Calculations on the etch step H2O2(g) → H2O (near the surface, with no covalent bond to it) + O (on its neighbour Si and the site's own Si), with the surface's Si-Si (the named bond) parted (the first reaction of H2O2 near the Si-Si back bond of (*Si)2(*SiH)SiF) on Si(100) 2×1 with both atoms of every dimer bearing one H (1.18 nm² surface cell) with r2SCAN+rVV10 (remark: this method missed its lab check on barriers; another bond may react more easily) yield a reaction barrier with respect to the adsorbed reactant of 0.60 eV, a transition-state energy relative to the separated reactants of 0.19 eV, a reverse barrier of 5.53 eV and an overall energy barrier (largest energy rise from any state to any later state) of 0.60 eV.

With ωB97M-V//r2SCAN+rVV10, we obtain for the reaction O-H* + SiMe3(NMe2) → O-SiMe3* + HNMe2 (first ligand exchange) on amorphous SiO2 surface bearing 4.1 OH groups per nm² (1.45 nm² surface cell) (remark: r2SCAN+rVV10 missed its lab check on barriers; a barrierless path may exist; a higher saddle may lie on the way; one patch of a glass that a learned potential made; the saddle covers only a later part of the step) an activation energy relative to the initial point of the path of 0.68 eV, a transition-state energy relative to the separated reactants of -0.68 eV, a reverse barrier height with respect to the products in their adsorbed state of 0.86 eV and a ΔE‡_overall, largest rise from any state to a subsequent one, desorption step included of 0.68 eV.

With HSE06-D3(BJ)//r2SCAN+rVV10, we obtain for the etch step (*Ge)2(*SiH)GeF + HF(g) + H2O(g) → (*Ge)(*SiH)GeF2 + *GeH + H2O(g) (HF breaking the Ge-Ge back bond, with H2O as the proton's relay) on Si0.5Ge0.5(100)-(2×1) slab with every dimer atom bonded to a single H (1.22 nm² surface cell) (remark: r2SCAN+rVV10 missed its lab check on barriers; one random arrangement of the alloy) a reaction barrier with respect to the adsorbed reactant of 1.79 eV, a transition-state energy relative to the separated reactants of 0.84 eV and an energy barrier of the back reaction from the adsorbed products of 1.10 eV.